First-principles data

detailed balance with unit sticking on RPBE//rev-vdW-DF2 gives SiH2Cl2 adsorbed on W(110) (remark: the same calculation in rev-vdW-DF2 missed its lab check on binding energies; some starts fell apart, so it may be short-lived) a desorption rate constant at 200 °C, log10(k/s⁻¹) of -2.2, a desorption rate constant at 300 °C, log10(k/s⁻¹) of 1.1 and a desorption rate constant at 400 °C, log10(k/s⁻¹) of 3.4. HSE06 hybrid DFT gives the N$_\text{O}$-Li$_\text{i}$ complex in monoclinic HfO$_{2}$ (most favourable atomic arrangement for each defect charge) (remark: not checked against measurements) a ΔE$_{f}$ (q = 0) at a hydrostatic volume change ΔV/V$_{0}$ = -1.5% of 83 meV, a ΔE$_{f}$ (q = 0) at a hydrostatic volume change ΔV/V$_{0}$ = +1.5% of -77 meV, a ΔE$_{form}$ (-2% biaxial strain, (001) plane, q = 0) of 164 meV, a ΔE$_{form}$ (+2% biaxial strain, (001) plane, q = 0) of -144 meV, a strain-induced shift in formation energy for charge state q = 0, uniaxial stress along [100], ε = -1% of 54 meV and a strain-induced shift in formation energy for charge state q = 0, uniaxial stress along [100], ε = +1% of -52 meV. LAK on r2SCAN geometries predicts that an O atom (bonded to 2 In and 2 Zn; 2.55 Å from the defect) at interstitial H (charge -1; as H on metal; nearest metals In at 1.8 Å, Zn at 1.9 Å, In at 2.7 Å, Zn at 2.8 Å and Zn at 3.6 Å) in amorphous In-Ga-Zn-O (In:Ga:Zn = 5:1:3) (remark: such values missed their lab check; a learned potential made the glass; usually not the lowest form at this charge) has a ¹⁷O quadrupolar coupling constant C_Q of 0.86 MHz. r2SCAN+rVV10 predicts that a substrate-free ZrO$_{2}$ film 5 cation layers thick, cut parallel to the (111) plane of the cubic Fm-3m crystal (45 Å² surface cell, 2 H$_{2}$O added to each of the top and bottom faces) (remark: not checked against measurements; the film left that phase as it relaxed, and what it became depends on the search; sensitive to the arrangement of H) has a magnitude of the vacuum potential step across the slab of 0.25 eV. PBE0-D3(BJ)//ωB97X-D3(BJ) gives the gas-phase reaction Hf(CH3O)(MeCp)2(CH3) + SiH3NHSiH3 → Hf(N(SiH3)2)(CH3O)(MeCp)2 + CH4 (second reactant: a molecular model of an imide bridge; surface modeled: silicon nitride) (remark: not checked against measurements) a ΔH‡(298 K) relative to separated reactants on the singlet surface of 74.7 kJ mol⁻¹. optB88-vdW//rev-vdW-DF2 predicts that an adlayer of EtCp on Ni/Si-terminated NiSi(010) (axes b < a < c) (slab cell with a surface area of 1.73 nm²) (remark: not checked against measurements; lies above a mixture of thinner and denser layers in rev-vdW-DF2) has a ΔE$_{f}$ per adsorbate at 4.0 nm^-2 vs. CH$_{4}$(g) and H$_{2}$(g), mean of 6.31 eV. r2SCAN meta-GGA predicts that an In atom (neighbours O at 2.12, 2.16, 2.18, 2.19, 2.19 and 2.51 Å; nearest metal Zn at 2.99 Å; 3.95 Å from the defect) at an O vacancy holding one H (charge 0; as H on metal; the missing O was bonded to 2 In and 1 Ga; nearest metals Ga at 1.6 Å, In at 1.8 Å, In at 3.2 Å, Ga at 3.2 Å and Zn at 3.5 Å) in amorphous In-Ga-Zn-O (In:Ga:Zn = 2:1:2) (remark: a learned potential made the glass; this form is never the stable one in HSE06) has a s-orbital spin population in the atom's PAW sphere of -0.001 electrons, a p-electron spin moment of the atom within its PAW sphere of -0.001 electrons and a d component of the site-projected spin magnetisation (PAW sphere) of 0.000 electrons. rev-vdW-DF2//r2SCAN+rVV10 gives ZrCl$_{4}$ adsorbed on a bare AlN(10$\bar{1}$0) slab (coverage 1.08 × 10¹⁴ cm⁻², molecular state) (remark: not checked against measurements) an E$_{ad}$ (negative values indicate attraction to the surface) of -4.86 eV.